Task: estimate the r²SCAN+SOC result for Ta substituting for Ti in ScTiNi4Al2 [P4/mmm] (1 in 4).
Answer: energy of substitution 0.54 eV

Task: estimate the r2SCAN result for the neutral point defect In_Pb (site 2 of 2) in LiInPb₂O₆ [R3] (30-atom cell).
Answer: mean outward relaxation of the nearest neighbours around the defect -0.011 Å and maximum displacement of a host atom from its unrelaxed position 0.060 Å

Q: What does PBEsol+DMFT give for a neutral Ca-on-Fe antisite in Ba3CaFe2O9 [P-3m1] (30-atom cell)?
A: The maximum long-time d-shell magnetic moment in the paramagnetic phase is 2.856 μ_B and the largest instantaneous d-electron local moment is 3.125 μ_B.

Task: estimate the HSE03 result for Mn₃Pt₂Ni₅ [Pmmm].
Answer: net spin moment 1.74 μ_B/atom

Task: estimate the r²SCAN+rVV10 result for the point defect S_P (site 3 of 3) in In₇NP₆ [Cm] (1 in 12).
Answer: energy of substitution -0.58 eV

Task: estimate the HSE06 result for Ga substituting for Cd (site 2 of 2) in BeCd3S4 [I-42m] (1 in 12).
Answer: calculated largest eigenvalue gap in the neighborhood of the Fermi level 2.511 eV and calculated E_gap (HOMO-LUMO) 0.000 eV

Task: estimate the PBEsol+SOC result for the (100) surface of UPS [P4/nmm] (3.7 Å film).
Answer: E_vac − EF 4.36 eV

Q: What does r²SCAN+D3(BJ) give for the point defect N_S (site 1 of 2) in Pt₂SSe₂Te [Cm] (1 in 6)?
A: The length of lattice vector a is 12.20 Å, the b is 3.744 Å, the c is 12.75 Å, the average nearest-neighbor distance at the 3-coordinate dopant site is 2.207 Å and the per-atom volume change ΔV/V0 is -1.218 %.

Task: estimate the HSE06 result for MgY2Ni9 [R3m].
Answer: E_f -0.37 eV/atom

Q: What does r2SCAN give for the neutral point defect Ge_Ru in Ru₄Zn₂GaGe [P4/mmm] (32-atom cell)?
A: The density of states within about 0.4 eV of the Fermi energy is 0.800 states/eV per atom.

Q: What does PBEsol give for the neutral point defect Hᵢ in Al₂AsSb [Pmm2] (48-atom cell, from the pure elements) (remark: doubtful)?
A: The E_f is 1.01 eV.

Task: estimate the r2SCAN result for ZnGa2PoTe3 [Cm].
Answer: E_f -0.41 eV/atom

Task: estimate the r²SCAN+D3(BJ) result for TaPdNiTe₃ [P2₁/m].
Answer: volume 23.6 Å³ per atom

Q: What does HISS give for Pt substituting for Ti in rock-salt TiN [Fm-3m] (1 in 27)?
A: The density of states within about 0.4 eV of the Fermi energy is 0.252 states/eV per atom.

Task: estimate the LDA result for the (110) surface of LaYNiCu [Amm2] (8.5 Å film).
Answer: E_vac − EF 2.68 eV

Q: What does HSE12s give for a two-dimensional (2D) nanosheet of PbMn₂I₆ [C2/m] (2 layers)?
A: The maximum atom-resolved spin moment is 4.769 μ_B.

Task: estimate the OFR2 result for the (10-10) surface of ScTi2Zn6 [P6/mmm] (19.1 Å film).
Answer: E_vac − EF 4.50 eV

Experiment gives AlSb (zincblende, F-43m) an electron affinity of 3.65 eV.
Q: What does HSE06 give for the (101) surface of aluminium antimonide (AlSb) [P4₂/mnm] (11.3 Å film)?
A: The EA is 3.92 eV.

Q: What does r²SCAN+SOC give for the (010) surface of Ti₃Pt₂PdZn₂Al [Amm2] (12.8 Å film)?
A: The E_vac − EF is 4.50 eV.

Q: What does r²SCAN+rVV10 give for Pb₅S₃Se₂ [I4/mmm]?
A: The E_f is -0.70 eV/atom.

Task: estimate the r2SCAN result for the point defect Sb_Zn in Cd₃ZnSSe₃ [Amm2] (1 in 4).
Answer: energy of substitution 3.07 eV

Task: estimate the r²SCAN+SOC result for La₄Au₆CuAgAl₈ [I4̄2m].
Answer: E_f -0.78 eV/atom

Task: estimate the PBEsol+D3(BJ) result for the (010) surface of laurionite-type SrHOI (6.3 Å film) (remark: doubtful: it includes the strain energy of another functional's geometry).
Answer: surface energy per unit area 0.76 J/m²

Task: estimate the HSE06 result for Ca₂Rh₂Zn [C2/c] (remark: doubtful: it includes the strain energy of another functional's geometry).
Answer: E_f -0.49 eV/atom

Q: What does MACE-MPA-0 (machine-learned potential) give for Ti₅Co₇ [P3̄m1]?
A: The c44 is 31.78 GPa, the Poisson's ratio from the Hill-averaged bulk and shear moduli is 0.367, the speed of sound (longitudinal, polycrystalline) is 5.817 km/s, the vt (polycrystal) is 2.667 km/s and the Debye temperature ΘD from the average sound velocity is 381.6 K.

Q: What does HSE06 give for TaCu₃Zn₂ [P4/mmm]?
A: The density of states within about 0.4 eV of the Fermi energy is 0.323 states/eV per atom.

Task: estimate the HSE06 result for the point defect Pt_Ir in Ti₄IrAu [P4/mmm] (1 in 4).
Answer: density of states within about 0.4 eV of the Fermi energy 0.357 states/eV per atom

Q: What does r²SCAN+rVV10 give for the neutral point defect Ta_V in Ta₃VN₄ [P6̄m2] (32-atom cell, from the pure elements) (remark: doubtful: it includes the strain energy of another functional's geometry)?
A: The E_f is -0.26 eV.

Task: estimate the PBEsol result for the (100) surface of YZrGe [P4/nmm] (16.5 Å film).
Answer: calculated VBM–CBM gap 0.00 eV

Q: What does HISS give for Cd substituting for Mg in Mg4CuGa [I422] (1 in 16)?
A: The density of states within about 0.4 eV of the Fermi energy is 0.311 states/eV per atom.

Q: What does r²SCAN+SOC give for the neutral point defect V_Te (site 7 of 7) in MgCd₅ZnTe₇ [R3m] (42-atom cell, from the pure elements) (remark: doubtful: it includes the strain energy of another functional's geometry)?
A: The E_f is 2.91 eV.

Task: estimate the r²SCAN+rVV10 result for the neutral point defect Hᵢ in CsNaPbF₆ [P312] (27-atom cell, from the pure elements).
Answer: E_f -0.15 eV